Calculated properties

rev-vdW-DF2 gives InAgO in Pma2 (+0.8% uniaxial strain along [010]) a longest In bond length in the first coordination shell of 2.173 Å and an avg. transverse strain ε_T of -0.366 %.

r2SCAN gives RbAgIn2Br8 (rubidium silver indium bromide) in P-1, #2 (P = 4 GPa) a longest In bond length in the first coordination shell of 2.800 Å and a volume change of -12.15 %.

PBEsol predicts that AgIn5Te8 (silver indium telluride) in C2, #5 (P = 2 GPa) has a longest In bond length in the first coordination shell of 2.847 Å and a volume change of -5.997 %.

PBEsol gives InSbTe3 in Cm, #8 (P = 0.5 GPa) a longest In bond length in the first coordination shell of 2.855 Å and a volume change of -3.150 %.